| Compound | Symmetry | Method | Result |
|---|---|---|---|
| monoclinic Fe2AsS3 | Pm | r²SCAN | average Fe Bader charge 0.72 e; average As Bader charge 0.12 e; average S Bader charge -0.52 e |
| Ba8NiIn2 | C2/m | r²SCAN | average Ba Bader charge 0.69 e; average Ni Bader charge -1.63 e; average In Bader charge -1.94 e |